Calculations on α-copper niobate with HSE06 yield a theoretical bandgap of 3.66 eV. Measurements on CuNb2O6 (phase not stated) find a band gap of 1.9 eV (powder, p-type, solution combustion synthesis, calcined at 600 C).
With r2SCAN, we obtain for TiNb4Mo [P-3m1] a theoretical bandgap of 0.00 eV.
Calculations on C26H18Cl6N2O2 [P-1] with HSE06 yield a theoretical bandgap of 2.74 eV.
Calculations on SrPt3Ge2 [C2/m] with HSE06 yield a theoretical bandgap of 0.00 eV.
With HSE06, we obtain for CaCr4S8 [R-3m] a theoretical bandgap of 0.00 eV.
With GW (G0W0 from r2SCAN), we obtain for SrLa2O4 [Fd-3m] a theoretical bandgap of 5.54 eV.
Calculations on Ag2IrCl2F4 [P-1] with HSE06 yield a theoretical bandgap of 1.68 eV.
Calculations on UGeO4 [I41/amd] with HSE06 yield a theoretical bandgap of 3.07 eV.
Calculations on Hg3Se2S [Cmc21] with HSE06 yield a theoretical bandgap of 0.07 eV.
Calculations on BaCrO4 [Cmcm] with HSE06 yield a theoretical bandgap of 4.07 eV. Experiment gives BaCrO4 (Pnma) a band gap of 2.63 eV.
Calculations on Cd3GeO5 [P4/nmm] with HSE06 yield a theoretical bandgap of 1.95 eV.
With r2SCAN+rVV10, we obtain for C11H14N4O9 [P21] a theoretical bandgap of 2.35 eV.